| Formula | Case | Functional | Remark | Zn 2p3/2 CLS relative to the substrate component [eV] | Initial-state term of ΔE_B(Zn 2p3/2) relative to the substrate line [eV] | Final-state relaxation term in BE(Zn 2p3/2) − BE(substrate Zn 2p3/2) [eV] |
|---|---|---|---|---|---|---|
| bare, unpassivated amorphous InGaZnO₄ | surface Zn atom (bonded to H and 3 O; 1.7 Å below the adsorbate-free surface's top heavy atom) beside intact adsorbed SiHMe3, θ = 0.86 nm⁻² | r2SCAN ΔSCF on r2SCAN+rVV10 geometries | its lab check passed, but had no case like this; one small patch, and a learned potential made the glass; at best metastable, as a reacted form is lower | 0.51 | 0.62 | -0.11 |